[r2SCAN+U] CoNa2TeO6 (Cc): ΔH_f = -1.5 eV per atom
[r2SCAN+rVV10] PuS2Cl2 (C2/m): ΔH_f = -1.7 eV per atom
[r2SCAN+U+rVV10] Cs2CdVBr6 (Fm-3m): ΔH_f = -1.5 eV per atom
[r²SCAN] Zn2Rh (Cmcm): ΔH_f = -0.4 eV per atom